{"formula": "zircon-type cerium(IV) silicate", "xc": "DFT (r2SCAN)", "density ρ [g/cc]": 5.06, "energy relative to competing phases [meV atom⁻¹]": 22, "cohesive energy [eV atom⁻¹]": 6.68}
{"formula": "K2Mg3S4", "sg": "P2/c", "xc": "r2SCAN+rVV10", "density ρ [g/cc]": 2.08, "energy relative to competing phases [meV atom⁻¹]": 20, "cohesive energy [eV atom⁻¹]": 3.76}
{"formula": "Fe2Pt", "sg": "I4/mmm", "xc": "DFT (r2SCAN)", "density ρ [g/cc]": 12.65, "energy relative to competing phases [meV atom⁻¹]": 65, "cohesive energy [eV atom⁻¹]": 5.19, "total density of states (TDOS) at EF [per eV per atom]": 0.62}
{"formula": "Ti6In2O", "sg": "C2/m", "xc": "DFT (r2SCAN)", "density ρ [g/cc]": 6.03, "energy relative to competing phases [meV atom⁻¹]": -27, "cohesive energy [eV atom⁻¹]": 4.81, "total density of states (TDOS) at EF [per eV per atom]": 0.47}
{"formula": "ZrCrMn", "sg": "Pm", "xc": "DFT (r2SCAN)", "density ρ [g/cc]": 6.60, "energy relative to competing phases [meV atom⁻¹]": 59, "cohesive energy [eV atom⁻¹]": 4.16, "total density of states (TDOS) at EF [per eV per atom]": 0.69}
{"formula": "Ca3Pt4Ge4", "sg": "Immm", "xc": "DFT (r2SCAN)", "density ρ [g/cc]": 8.86, "energy relative to competing phases [meV atom⁻¹]": 15, "cohesive energy [eV atom⁻¹]": 4.95, "total density of states (TDOS) at EF [per eV per atom]": 0.40}
{"formula": "Co2RhS4", "sg": "Imma", "xc": "DFT (r2SCAN)", "density ρ [g/cc]": 5.16, "energy relative to competing phases [meV atom⁻¹]": 7, "cohesive energy [eV atom⁻¹]": 4.39}
{"formula": "Sr3Ni2Cu4P6", "sg": "I4/mmm", "xc": "DFT (r2SCAN)", "density ρ [g/cc]": 5.61, "energy relative to competing phases [meV atom⁻¹]": 33, "cohesive energy [eV atom⁻¹]": 4.09, "total density of states (TDOS) at EF [per eV per atom]": 0.23}
{"formula": "Ti2CAs", "sg": "P63/mmc", "xc": "DFT (r2SCAN)", "density ρ [g/cc]": 5.72, "energy relative to competing phases [meV atom⁻¹]": 14, "cohesive energy [eV atom⁻¹]": 5.97, "total density of states (TDOS) at EF [per eV per atom]": 0.64}
{"formula": "K2Sn2O3", "sg": "I213", "expt.": "K2Sn2O3 (rhombohedral, R-3m): density = 3.98 g/cm³", "xc": "DFT (r2SCAN)", "density ρ [g/cc]": 4.13, "energy relative to competing phases [meV atom⁻¹]": -54, "cohesive energy [eV atom⁻¹]": 3.98}
{"formula": "Ta3GaC2", "sg": "P63/mmc", "xc": "DFT (r2SCAN)", "density ρ [g/cc]": 13.44, "energy relative to competing phases [meV atom⁻¹]": -7, "cohesive energy [eV atom⁻¹]": 7.63, "total density of states (TDOS) at EF [per eV per atom]": 0.08}
{"formula": "AgZn2InTe4", "sg": "I-4", "xc": "r2SCAN+rVV10", "density ρ [g/cc]": 5.86, "energy relative to competing phases [meV atom⁻¹]": 7, "cohesive energy [eV atom⁻¹]": 2.82}
{"formula": "Ta", "sg": "Im-3m", "expt.": "density = 16.6 g/cm³ (bulk), cohesive energy = 186.8 kcal/mol (298 K)", "xc": "DFT (r2SCAN)", "density ρ [g/cc]": 16.65, "energy relative to competing phases [meV atom⁻¹]": 9, "cohesive energy [eV atom⁻¹]": 7.96, "total density of states (TDOS) at EF [per eV per atom]": 1.23}
{"formula": "CaCoIn5", "sg": "P4/mmm", "xc": "DFT-PBEsol", "density ρ [g/cc]": 7.31, "energy relative to competing phases [meV atom⁻¹]": 20, "total density of states (TDOS) at EF [per eV per atom]": 0.41}
{"formula": "Ti6IrGa", "sg": "Pm-3", "xc": "DFT (r2SCAN)", "density ρ [g/cc]": 7.14, "energy relative to competing phases [meV atom⁻¹]": 8, "cohesive energy [eV atom⁻¹]": 5.22, "total density of states (TDOS) at EF [per eV per atom]": 0.63}
{"formula": "CsTa(PO4)2", "sg": "P-3", "xc": "r2SCAN+rVV10", "density ρ [g/cc]": 4.33, "energy relative to competing phases [meV atom⁻¹]": -23, "cohesive energy [eV atom⁻¹]": 5.97}